First-principles data

Within DFT (r2SCAN), Ga substituting for Sn in HfSnO4 (P-421m) (1 in 4) (remark: doubtful) is found to have a total magnetic moment per cell of 0.926 Bohr magnetons.
A neutral missing In atom (site 2 of 7) in rhombohedral In7P3As4 (R3m) (42-atom cell) was studied in r2SCAN+D3(BJ), where its total magnetic moment per cell equals 0.944 Bohr magnetons and its largest on-site spin moment equals 0.455 Bohr magnetons.
A neutral Ca vacancy (site 2 of 2) in Ca3InN3 (Cmcm) (28-atom cell) was studied in TASK, where its total magnetic moment per cell equals 2 Bohr magnetons and its largest on-site spin moment equals 0.330 Bohr magnetons.
Vanadium-site Sb in monoclinic HfV2O6 (C2/m) (1 in 6) was studied in DFT-PBEsol, where its total magnetic moment per cell equals 4 Bohr magnetons and its largest on-site spin moment equals 0.670 Bohr magnetons.
A neutral Ag antisite on the Hf site in orthorhombic AgInHfS4 (Imma) (56-atom cell) was studied in MS-B86bl, where its total magnetic moment per cell equals 1 Bohr magnetons and its largest on-site spin moment equals 0.152 Bohr magnetons.
Within DFT (r2SCAN), Ta substituting for Hf in Ba2HfO4 (I4/mmm) (1 in 5) (remark: doubtful: the moment doesn't fit the electron count, so bands are partly filled on this k-mesh) is found to have a total magnetic moment per cell of 0.628 Bohr magnetons and a largest on-site spin moment of 0.265 Bohr magnetons.
Within DFT-PBEsol, Pt substituting for Ta in KTaO3 (Pm-3m) (1 in 7) is found to have a total magnetic moment per cell of 0.999 Bohr magnetons and a largest on-site spin moment of 0.329 Bohr magnetons.
A neutral missing Mg atom (site 2 of 2) in rhombohedral Mg2Cd4HgSe7 (R3m) (42-atom cell) was studied in r2SCAN+D4 (remark: doubtful: the moment doesn't fit the electron count, so bands are partly filled on this k-mesh), where its total magnetic moment per cell equals 1.598 Bohr magnetons and its largest on-site spin moment equals 0.279 Bohr magnetons.